La,Ta-codoped polar orthorhombic HfO$_2$ (Pca2₁) with 6.25% La and 6.25% Ta on the cation sites, (001) film, equibiaxial strain 0%, one SQS realization, cell contents Hf$_{28}$La$_2$Ta$_2$O$_{64}$ / r2SCAN+rVV10 / average AIM (Bader) charge of La 2.15 e / average AIM (Bader) charge of Hf 2.73 e / average AIM (Bader) charge of Ta 3.03 e / average AIM (Bader) charge of O -1.36 e
monoclinic (P21/c) ZrO2 with La on 6.25% of the cation sites and compensating vacancies on 1.56% of the O sites, clamped to the polar phase's (111) plane at +2% biaxial strain, in its own lowest orientation, one quasi-random Zr30La2O63 cell / r2SCAN+rVV10 / average AIM (Bader) charge of La 2.13 e / average AIM (Bader) charge of Zr 2.67 e / average AIM (Bader) charge of O -1.34 e